Calculated properties

According to r2SCAN on HSE06 geometries, S on C's site next to a vacancy of Si in 4H-SiC (P63mc) (4H polytype, charge 0, spin 1, on the hexagonal site of C and the hexagonal site of Si, about Cs symmetry, nucleus: C with 3 Si at 1.83 Å, with the most spin, mean of 2 alike) (remark: in a test radical the isotropic part was over 25% off the all-electron value) has an A_iso(¹³C) of 72.8 MHz and a ¹³C anisotropic hyperfine parameter b (A∥ = a + 2b) of 25.4 MHz. At the PBEsol on HSE06 geometries level, S on C's site next to a vacancy of C in C (Fd-3m) (charge -1, spin 1/2, about D3d symmetry, nucleus: C with 4 C at 1.54 to 1.56 Å, 3.13 Å from the atom with the most spin, mean of 6 alike) shows an A_iso(¹³C) of 7.12 MHz, a ¹³C anisotropic hyperfine parameter b (A∥ = a + 2b) of 1.95 MHz and a spin-up minus spin-down electron count in the atom's Voronoi cell of 0.017 electrons.